- olivine-type GaYCaO₄: r2SCAN+U, scaled to measurement energy of Mn²⁺'s emission from r2SCAN+U 1.78 eV
- CaSnO3 in R-3: r2SCAN+U, scaled to measurement energy of Mn²⁺'s emission from r2SCAN+U 2.22 eV
- Ca₂BeSeO₄F₄ in I4̄m2, #119, ion: Mn2+: r2SCAN+U, scaled to measurement energy of Mn²⁺'s emission from r2SCAN+U 2.63 eV
- SnInLaCaO₆ in Pc, #7: r2SCAN+U, scaled to measurement energy of Mn²⁺'s emission from r2SCAN+U 1.95 eV
- diopside (calcium magnesium metasilicate): r2SCAN+U, scaled to measurement energy of Mn²⁺'s emission from r2SCAN+U 1.82 eV
- HgMg₃S₂Br₄ in C2/m, #12: r2SCAN+U, scaled to measurement energy of Mn²⁺'s emission from r2SCAN+U 1.66 eV
- PtMg₂O₄ in I4̄2d, #122, ion: Mn2+: r2SCAN+U, scaled to measurement energy of Mn²⁺'s emission from r2SCAN+U 2.25 eV
- SrPtSi4O10 in P4/ncc, ion: Mn2+, site: Sr: r2SCAN+U, scaled to measurement energy of Mn²⁺'s emission from r2SCAN+U 2.71 eV
- MgLiSbO₄ in I4̄, #82: r2SCAN+U, scaled to measurement energy of Mn²⁺'s emission from r2SCAN+U 2.49 eV
- CaLaBiO2F4 in P3m1, ion: Mn2+: r2SCAN+U, scaled to measurement energy of Mn²⁺'s emission from r2SCAN+U 2.36 eV
- Lu₂CaO₄ in P4₁22, #91: r2SCAN+U, scaled to measurement energy of Mn²⁺'s emission from r2SCAN+U 1.94 eV
- Mg8Te7S in P-43m, ion: Mn2+: r2SCAN+U, scaled to measurement energy of Mn²⁺'s emission from r2SCAN+U 2.54 eV